Simulation summary

Crystal & Case & Method & Remark & Result \\
\hline
5-layer stack of WSe2 in AbA BaB CbC BcB CbC stacking & bottom-up stacking notation, uppercase anions & rev-vdW-DF2 & not checked against measurements & spacing between the facing atomic planes of layers 1 and 2 (from the bottom) 3.177 Å; spacing between the facing atomic planes of layers 2 and 3 (from the bottom) 3.187 Å; spacing between the facing atomic planes of layers 3 and 4 (from the bottom) 3.179 Å; spacing between the facing atomic planes of layers 4 and 5 (from the bottom) 3.178 Å \\
the aqueous reaction CH3C(O)OOH + SiF3(SnH3) → CH3COOH + SiF3(OSnH3) & undissociated molecules at 1 mol/L in pure water, no explicit solvent & ωB97M-V/C-PCM//B3LYP-D4 & checked against only a few measurements & Gibbs energy of reaction at 25 °C -470.3 kJ/mol \\
unpassivated surface of amorphous InGaZnO$_4$ & etch step SF4(g) → F (on 1 Ga) + SF3 (on 1 O) (SF4 breaking its S-F bond), 1.16 nm² surface cell & r2SCAN+rVV10 & not checked against measurements; one patch of a glass that a learned potential made & adsorption energy before reaction (negative if bound) -0.66 eV; reaction energy (from the separated reactants to the product) -1.68 eV \\
RhCl(PF3)2 adsorbed on NH-precovered Rh(111) with 5.7 NH per nm² & 1.57 nm² cell & rev-vdW-DF2 & - & net Bader charge on the adsorbate -0.58 e; work function change on adsorption 0.80 eV; highest harmonic wavenumber of the adsorbate 814 cm-1 \\